First-principles data

LaPt2SnSb [P4/nmm] | DFT-r2SCAN | Drude plasma frequency: 4.56 eV | rms Fermi velocity ⟨v_F²⟩^(1/2): 6.76 ×10⁵ m/s | bulk resistivity × electron mean free path: 17.5 ×10⁻¹⁶ Ω m² | lowest Drude plasma frequency: 3.95 eV | maximum Drude plasma frequency: 4.84 eV | ρ0λ along the best axis: 15.7 ×10⁻¹⁶ Ω m²
cubic Rb2LiSbBr6 [Fm-3m], 121Sb Mössbauer spectroscopy | r2SCAN+rVV10 | isomer shift (IS) at the Sb site relative to InSb: -9.91 mm/s | Sb quadrupole coupling constant: 0.00 mm/s